Computed values

Calculations on Ba at the In position (Ba<sub>In</sub>) in indium phosphide (InP) with DD-RSH-CAM (remark: this method missed its lab check) yield a q<sub>max</sub> (stable charge states) of 1 e and a lowest stable charge state q of -1 e.

With PBE0-D3(BJ)/SMD//B3LYP-D4 with 12 explicit outer waters, we obtain for the aqueous equilibrium [Fe(H2O)6]²⁺ + Cl⁻ ⇌ [FeCl(H2O)5]⁺ + H2O (remark: the same calculation in ωB97M-V/SMD missed its lab check; the method's mean absolute error on like measurements is 2.2 log units) a binding constant expressed as log10 K at 25 °C of -0.7.

With HSE06 on r2SCAN geometries, we obtain for an O atom (bonded to 2 In and 2 Zn at 1.89 to 2.15 Å) in a-InZnO (In:Zn = 1:1) (defect-free, quenched sample 4) (remark: such values missed their lab check; a learned potential made the glass) a C_Q (e²qQ/h) of ¹⁷O of 1.75 MHz.

With LAK on r2SCAN geometries, we obtain for an O atom (bonded to 2 In, 1 Ga and 1 Zn; 3.19 Å from the defect) at interstitial H (charge -1; as H on metal; nearest metals In at 1.9 Å, In at 2.0 Å, In at 2.2 Å, Zn at 2.9 Å and In at 3.5 Å) in amorphous In-Ga-Zn-O (In:Ga:Zn = 5:1:6) (remark: such values missed their lab check; a learned potential made the glass; usually not the lowest form at this charge; includes a lasting rearrangement of the glass) a C_Q (e²qQ/h) of ¹⁷O of -2.38 MHz.

Calculations on a Zn atom (neighbours O at 1.95, 1.96, 2.06, 2.12 and 2.31 Å; nearest metal Zn at 2.87 Å) in a-GaZnO (Ga:Zn = 1:5) (defect-free, quenched sample 2) with r2SCAN ΔSCF (remark: not checked against measurements; a learned potential made the glass) yield an E<sub>B</sub>(Zn 2p) − ⟨E<sub>B</sub>(Zn 2p, defect-free film)⟩ of -0.06 eV.

Calculations on yttrium-doped wurtzite GaN (33.3% of cation sites) (stress-free, one quasi-random Ga32Y16N48 cell) with r2SCAN+rVV10 yield a cell volume per cation of 26.48 Å³, a c/a ratio of 1.559 and an average internal structural parameter u of 0.3899.

Calculations on an O atom (bonded to 3 Ga; 3.67 Å from the defect) at interstitial H (charge -1; as a hydroxyl; nearest metals Ga at 2.4 Å, Ga at 2.6 Å, Ga at 2.7 Å, Ga at 2.8 Å and Ga at 2.9 Å) in amorphous Ga2O3 with r2SCAN (remark: not checked against measurements; a learned potential made the glass; metals trap two of the electrons, and in HSE06 such forms are almost never as stable as charge +1; includes a lasting rearrangement of the glass; without the cell's charged background, about 0.2 eV higher per unit of positive charge; with the core hole its sign may differ) yield a ΔE<sub>B</sub>(O 1s, initial state) with respect to the pristine-film O average of -0.17 eV and an initial-state contribution to the O 1s binding energy shift, referenced to the same atom with no defect present of 0.16 eV.

Calculations on Be at the Al position (Be<sub>Al</sub>) in aluminum nitride (AlN) with HSE06 yield a nearest-neighbor Be-N distance (charge state 0) of 1.71 angstrom and an off-center distance of the Be dopant, charge state 0 of 0.42 angstrom.

With rev-vdW-DF2//r2SCAN+rVV10, we obtain for the reaction HfCpCl3 → Hf(C5H5)Cl2* + Cl* (HfCpCl3 = trichloro(cyclopentadienyl)hafnium) at a full inhibitor layer of bis(dimethylamino)dimethylsilane (bound by SiMe2(NMe2)2 → SiC6H17N2* + ½ H2; 1.9 per nm²), less one molecule per cell, on clean (0001) surface of ruthenium (1.57 nm² cell) (remark: not checked against measurements) a transition-state energy referenced to the reactants at infinite separation of -1.79 eV, a barrier height measured from the adsorbed state of 0.19 eV, a change in transition-state energy due to the inhibitor (inhibited − uninhibited, most favorable site on each) of 0.59 eV and a reaction energy with the products still adsorbed, referenced to the separated reactants of -2.07 eV.

With rev-vdW-DF2, we obtain for the band of the Si-O stretch of OH bonded to Si (mixed with the motion of the slab's own bonds; the higher in wavenumber of 2 such; one mode per cell) at the reacting site after the step Hf-O-H* + ZrCl4 → Hf-O-ZrCl3* + HCl (earlier: HfCl4 binds at O-H and loses Cl as HCl, then H2O replaces the grafted group's Cl with OH, releasing HCl (three times)) on α-cristobalite SiO2(101) with 4.9 single silanols per nm² (1.6 nm² cell) (remark: not checked against measurements; the product may have lower forms) an infrared intensity I<sub>⊥</sub> (per cell, field perpendicular to the surface plane) of 10 km/mol.

Calculations on gaseous NiOF (name: fluorooxonickel) with ωB97M-V//ωB97X-D3(BJ) (remark: not checked against measurements) yield an electron affinity at the fixed neutral geometry of 3.13 eV, an AEA of 3.17 eV and a vertical electron detachment energy of the anion of 3.21 eV.

Calculations on an O atom (neighbours Ga at 1.84 Å (which has 4 O), Ga at 1.91 Å (4 O), Ga at 1.96 Å (4 O)) in a-InGaZnO<sub>4</sub> (cooling rate 270 K/ps) (defect-free, quenched sample 3, 1 eV broadening, energy scale calibrated to ZnO's measured peak) with r2SCAN with a full core hole (remark: such values missed their lab check; a learned potential made the glass) yield a leading-edge position of the O K-edge XAS at σ<sub>abs</sub> = 0.25 Mb of 532.78 eV, an intensity-weighted mean energy of the O K-edge absorption (528–548 eV) of 538.63 eV and an oxygen K-shell absorption peak energy E<sub>p</sub> (only peak) of 535.3 eV.

With PBE0-D3(BJ)//ωB97X-D3(BJ), we obtain for the gas-phase electron-impact dissociative ionization Bi(OH) + e⁻ → Bi⁺ + OH + 2e⁻ (remark: not checked against measurements; an atom's spin-orbit lowering may be too small) a thermodynamic threshold energy at 0 K of 10.06 eV.

Calculations on the gas-phase reaction Fe(C5Me5)2 → Fe(C5Me5) + C5Me5 with a collision-limit estimate on PBE0-D3(BJ) (remark: not checked against measurements; the functionals disagree widely) yield a common logarithm of an upper bound on the high-pressure-limit rate constant in s⁻¹ at 200 °C of -18.7, a common logarithm of an upper bound on the high-pressure-limit rate constant in s⁻¹ at 300 °C of -11.2 and a common logarithm of an upper bound on the high-pressure-limit rate constant in s⁻¹ at 400 °C of -6.0.

With r2SCAN-D4//ωB97X-D3(BJ), we obtain for electron ionization of gaseous YBr with loss of a neutral bromine atom to leave Y⁺ + 2e⁻ (remark: not checked against measurements; includes a large, rough spin-orbit shift; a ground state's spin is unsure) a thermodynamic threshold energy at 0 K of 10.48 eV.

Calculations on perovskite SrTiO<sub>3</sub> with 2 substitutional N_O and 1 V_O in 4 formula units (lowest arrangement found, stress-free, space group P1, pseudocubic axes a ≤ b ≤ c) with r2SCAN+rVV10 (remark: not checked against measurements) yield a unit cell parameter a of 3.902 angstrom, a unit cell parameter b of 3.920 angstrom, a unit cell parameter c of 3.966 angstrom, a V/f.u. of 60.66 Å³, a ⟨B–X–B⟩ angle (B = octahedral cation, X = bridging anion) of 167.2 ° and a maximum deviation of the cell angles from 90° of 0.3 °.

With PBEsol ΔSCF on r2SCAN+rVV10 geometries, we obtain for an N atom (bonded to O of the surface) of reacted NF3 (split into NO (with O from the slab, with no bond to the surface) and 3 × F (on Ir)) on 0.25 ML O(fcc)/Ir(111)-(2×2) (coverage 0.98 per nm²) (remark: not checked against measurements; other products may be lower) a ΔBE(N 1s) vs. N bonded to 3 F in gas-phase NF<sub>3</sub>, after adding the work function Φ of the adsorbate-free surface of -7.69 eV.

Calculations on the reaction Si-O + HCl → Si-Cl + H-O of one molecule with one Si-O bond in organosilicate glass (SiCOH) with 25% of its bridges as Si-CH<sub>2</sub>-Si (Si<sub>32</sub>C<sub>16</sub>O<sub>48</sub>H<sub>32</sub> model) (mean over 3 typical bonds) with r2SCAN on r2SCAN+rVV10 geometries (remark: barely checked against measurements; the glass is a bond-switching model; probably about 0.2 eV too low, to judge by coupled cluster on molecules; at some sites the attacked bond doesn't fully break; a higher saddle may lie on the way; at some sites a higher saddle may lie on the way) yield a reaction barrier measured from the free molecule and the empty glass of 1.86 eV and an activation barrier ΔE‡ referenced to the molecule's most stable precursor state at the bond of 1.93 eV.

Calculations on a substrate-free HfO<sub>2</sub> film 2 cation layers thick, cut parallel to the (110) plane of the non-polar Pbcn crystal (indexed on a 4.9 × 5.7 × 5.2 Å cell, bare) with one-shot HSE06 on r2SCAN+rVV10 orbitals and geometries (remark: this method missed its lab check; the k-mesh can miss a band edge) yield a depth of the bulk valence band maximum below the average of the two surface vacuum levels of 7.87 eV.

Calculations on an ordered alloy with B substituting for 1 of 16 Ge atoms in germanium (Ge) in Fd-3m, #227 (neutral Ge15B cell of symmetry F-43m, in tension along [111], other stresses relaxed) with RPBE yield a true stress in tension at 1% strain of 1.13 GPa, a true stress in tension at 2.5% strain of 2.83 GPa, a true stress in tension at 5% strain of 5.31 GPa, a true stress in tension at 7.5% strain of 7.58 GPa, a true stress in tension at 10% strain of 9.23 GPa and a true stress in tension at 12.5% strain of 10.6 GPa.

Calculations on the CH<sub>3</sub>CCHCC adsorbate on Mo(321) with r2SCAN+rVV10//rev-vdW-DF2 (remark: the same calculation in rev-vdW-DF2 missed its lab check) yield an E<sub>f</sub> (vs. CH<sub>4</sub>(g), H<sub>2</sub>(g)) of 3.87 eV.

Calculations on the C_i–C_i defect pair in copper (Cu) in Fm-3m, #225 (108-site supercell, 1.34 Å apart, sharing 3 host neighbours, one C beside 4 Cu, one C beside 6 Cu) with r2SCAN (remark: not checked against measurements) yield a binding energy (positive for attraction) of -0.197 eV.

With PBEsol, we obtain for the band of the Mo-Cl stretch of Cl bonded to Mo (mixed with the wag of NH2 bonded to Si; 2 modes per cell) at the reacting site after the step N-H* + MoO2Cl2 → N-MoO2Cl* + HCl on NH<sub>2</sub>/H-terminated Si(100)-(2×1) (one of each per dimer, all NH<sub>2</sub> on the same side of the dimer row) (1.2 nm² cell) (remark: the product may have lower forms) an intensity-weighted mean harmonic frequency of 422 cm-1.

Calculations on the etch step *TaOF2 + *F → TaOF3(g) (the Ta is an adatom, and takes F from the terrace) on Ta(110) with 3.3×10¹⁴ F/cm² on its terrace (1.23 nm² cell) with r2SCAN+rVV10 yield a Ta-F separation at the saddle point (bond formed in the reaction) of 2.50 angstrom, a Ta-F distance at the transition state, a bond that the reaction breaks, shorter of two of 2.67 angstrom, a Ta-F distance at the transition state, a bond that the reaction breaks, longer of two of 3.94 angstrom and a minimum possible magnitude of the TS imaginary frequency of 171 cm-1.

With ωB97M-V//ωB97X-D3(BJ), we obtain for the gas-phase dissociation Hf(NEt2) → Hf + NEt2 (remark: not checked against measurements; an atom's spin-orbit lowering may be too small) a D_0 of 3.82 eV.

Calculations on Sr on C's site in 3C-SiC in F-43m (charge +4, no free-carrier scattering, 1e20 defects/cm³) with HSE06 (partly with r2SCAN force constants) + T-matrix and Boltzmann transport (remark: the same calculation in r2SCAN missed its lab check on dopants that give free carriers; from a small supercell, whose images affect the defect strongly; rough, as an atom is too loosely held to be harmonic) yield an avg. phonon-defect scattering rate (ΔM only, f = 2 THz) of 0.57 ns⁻¹, an avg. phonon-defect scattering rate (ΔM only, f = 3 THz) of 4.0 ns⁻¹, an avg. phonon-defect scattering rate (ΔM only, f = 4 THz) of 22 ns⁻¹, an avg. phonon-defect scattering rate (ΔM only, f = 6 THz) of 310 ns⁻¹, an avg. phonon-defect scattering rate (ΔM only, f = 8 THz) of 100 ns⁻¹ and an avg. phonon-defect scattering rate (ΔM only, f = 12 THz) of 64 ns⁻¹.

Calculations on the band of the antisymmetric Si-N stretch of NH bonded to two Si (mixed with the bend of NH bonded to two Si; one mode per cell) at the reacting site after the step N-H* + MoCl5 → N-MoCl4* + HCl on β-Si<sub>3</sub>N<sub>4</sub>(0001) with 6.0 NH<sub>2</sub>/nm² and 6.0 NH/nm² (1.5 nm² cell) with PBEsol (remark: the product may have lower forms) yield an avg. bond length (stretching bonds) of 1.717 angstrom.

With HSE06, we obtain for a Si vacancy with added 2 H near the interface of SiO2 on Si(001) (model 3) (3.4 Å into the Si from interface 1) (remark: one site in one model; one charge is only metastable; this method missed its lab check) a -1/-2 trap level above the silicon valence band edge of 1.27 eV.

With r2SCAN, we obtain for O/Mo<sub>3</sub>Si(100) (A15, Mo/Si termination, 1 adatom/cell) (95 Å² surface cell) (remark: not checked against measurements) a share of surface-reflected electrons that conserve k∥ of 0.80 and an interband reflection probability of electrons of 0.41.

With r2SCAN+rVV10, we obtain for free-standing 2H-WS<sub>2</sub> monolayer with an C interstitial inside the layer (remark: the same atoms are lower as another defect; one charge is never the lowest in HSE06 (negative U); such values missed their lab check) a (2+/+) charge transition level above the VBM of 0.19 eV, a (2+/+) charge transition level below the CBM of 1.78 eV, an ε(+2/+1) vs. vacuum of -5.76 eV, a (+/0) charge transition level above the VBM of -0.16 eV, a (+/0) charge transition level below the CBM of 2.13 eV and an ε(+1/0) vs. vacuum of -6.11 eV.

Calculations on an interstitial Al atom (Al<sub>i</sub>) in alpha-quartz germania with G₀W₀@r2SCAN + r2SCAN relaxation energies (remark: a lower state may be missing; an unsure finite-size correction; the host's gap may be too narrow; the carriers probably lie mostly on the host's atoms; not converged with the cell's size; not checked against measurements) yield a (3+/+) charge transition level above the VBM of 3.41 eV.

Calculations on the elementary step HCN* + * → CN* + H* on Ni(111) with optB88-vdW//rev-vdW-DF2 (remark: not checked against measurements) yield a ΔE<sub>r</sub> (each adsorbed species calculated separately) of 0.07 eV.